PBEsol run on MnAu₆Cd in C2/m, monoclinic finished: net magnetization = 0.52 μB per atom
HSE06 run on TiMnTe₄ in P-3m1, trigonal, (0001) plane strained biaxially by +1.5% finished: net magnetization = 0.54 μB per atom
r2SCAN run on Ta₂Mn₄GeSi in P4/mmm, tetragonal (remark: doubtful: it relaxed to a cell whose proportions differ from the given one's by over 8%) finished: net magnetization = 1.01 μB per atom
PBEsol+SOC run on Pt2Co3Ni2Al7 in P2/m, +1.5% shear strain between [010] and [100] finished: net magnetization = 0.12 μB per atom
PBEsol+SOC run on PuO in R-3m, +0.8% uniaxial strain along [1-100] finished: net magnetization = 0.00 μB per atom
r2SCAN run on Sr3CoNbO7 in Aea2 finished: net magnetization = 0.00 μB per atom
HSE06 run on SrMoFeP₂ in I-4m2, tetragonal finished: net magnetization = 0.52 μB per atom
BEEF-vdW run on ScPd₂Ni in P4/mmm, tetragonal, ferromagnetic (001) sheets with alternating magnetization finished: net magnetization = 0.00 μB per atom